Calculated properties

ordered GeTe$_{0.25}$S$_{0.75}$ in Pm-3m was studied in HSE06 (remark: doubtful: it includes the strain energy of another functional's geometry), where its energy of mixing from GeS and GeTe in the Fm-3m structure equals 98.58 meV/atom. ordered GeTe$_{0.75}$S$_{0.25}$ in Pm-3m was studied in MACE-MPA-0 (machine-learned potential) (remark: doubtful: the cell and its end members may not have kept one structure), where its energy of mixing from GeS and GeTe in the Fm-3m structure equals 41.67 meV/atom.